First-principles data

At the WC level, CsNaCdS2 in P3m1 shows a V/N of 28 Å³/atom.
At the LDA level, TiFeNiAl in F-43m (+3% biaxial strain in the (001) plane) shows a V/N of 12 Å³/atom.
According to PBEsol, Cu2ZnGeTe4 in I-42m (-1.5% uniaxial strain along [100]) has a V/N of 26 Å³/atom.
According to WC, BaAgGa in P4/nmm has a V/N of 28 Å³/atom.